DFT results

compound, space group, system, theory, remark, ¹⁷O A-tensor eigenvalue of smallest magnitude [MHz], oxygen-17 hyperfine interaction tensor eigenvalue with the middle absolute value [MHz], largest-magnitude principal value of the ¹⁷O hyperfine tensor [MHz], core correction A_1c to the ¹⁷O Fermi-contact hyperfine coupling [MHz]
ZrSiO4, I41/amd, "F on O's site next to Y on Zr's site, charge +1, spin 1/2, about C1 symmetry, nucleus: O with 1 Si at 1.60 Å, 1 Zr at 2.21 Å and 1 Y at 2.33 Å, 2.53 Å from the atom with the most spin", HSE, -, 5.94, 6.18, -23.4, 8.09
HfZrO4, #7, "complex formed by W substituting for Hf and F substituting for O (WHf–FO), polar orthorhombic phase, Hf and Zr in alternate (001) planes, charge -1, spin 1, on the O site with 2 Hf and 1 Zr at a mean 2.11 Å, about C1 symmetry, nucleus: O with 2 Zr at 1.99 to 2.10 Å and 1 W at 2.06 Å, 2.06 Å from the atom with the most spin", HSE, -, -1.24, 5.03, -7.61, 2.86
monoclinic HfO2, P21/c, "Al on Hf's site next to Si on Hf's site, charge 0, spin 1/2, about C1 symmetry, nucleus: O with 1 Si at 1.66 Å and 2 Hf at 2.19 to 2.71 Å, 2.13 Å from the atom with the most spin", HSE, "a lower, rearranged state exists", -8.69, -9.95, -190, 51.0
alpha-Al2O3, R-3c, "C on O's site next to Si on Al's site, charge 0, spin 1/2, about C1 symmetry, nucleus: O with 4 Al at 1.86 to 1.97 Å, 2.73 Å from the atom with the most spin", HSE, -, -22.3, -22.3, -39.8, 4.23
α-quartz SiO2, P3221, "Sn on Si's site next to Sn on Si's site, charge -1, spin 1/2, about C1 symmetry, nucleus: O with 2 Sn at 1.97 to 2.03 Å, with the most spin", HSE, "a lower, rearranged state exists", -45.5, -45.8, -228, 51.1
monoclinic ZrO2, #14, "Cr substituting for Zr (CrZr), charge -1, spin 3/2, about C1 symmetry, nucleus: O with 3 Zr at 2.08 to 2.14 Å, 2.79 Å from the atom with the most spin", HSE, -, -1.85, -1.92, -4.82, 0.43
cubic Y2O3, -, "complex formed by the O self-interstitial and Hf substituting for Y (O_i–Hf_Y), charge 0, spin 1/2, on the Y site with 6 O at a mean 2.28 Å, about C1 symmetry, nucleus: O with 1 Hf at 2.11 Å, 1 O at 2.16 Å and 3 Y at 2.29 to 2.52 Å, part of the defect and with the most spin", HSE, this charge is never the stable one, 40.2, 41.2, -244, 81.5
hafnon (HfSiO4), -, "complex formed by the H interstitial and Al substituting for Si (H_i–Al_Si), charge +1, spin 1/2, about C1 symmetry, nucleus: O with 1 Si at 1.64 Å and 2 Hf at 2.17 to 2.31 Å, 2.77 Å from the atom with the most spin", HSE, -, -0.01, 0.12, -13.1, 3.40